Computed values

Compound, Space group, Theory, Mobility of electrons at 300 K [cm²/(V s)], Mobility of holes at 300 K [cm²/(V s)], lab value
ordered GaAs0.75P0.25, "P-43m, no. 215", AMSET in r2SCAN, 4633, 212, "GaAs0.75P0.25 (alloy, F-43m): electron mobility = 700 cm²/(V s) (single crystal, film, 1e+18 carriers per cm³, 300 K, epitaxial, n-type, Se or Te doped)"